Computed values

When a two-dimensional crystal of ordered InTe0.5Se0.25S0.25 (Pm) (2-layer) is calculated with PBE+D3(BJ), the cleavage energy Ecl is 0.3 J m⁻². When a two-dimensional crystal of CdI2-type magnesium iodide (3-layer) is calculated with r2SCAN+D3(BJ), the cleavage energy Ecl is 0.2 J m⁻². We ran PBE+D3(BJ) on a sheet of Bi2Te2S (R-3m) (3 layers) and found that its cleavage energy Ecl is 0.4 J m⁻². When a sheet of HfSTe (P3m1) (4 layers) is calculated with PBE+D3(BJ), the cleavage energy Ecl is 0.5 J m⁻².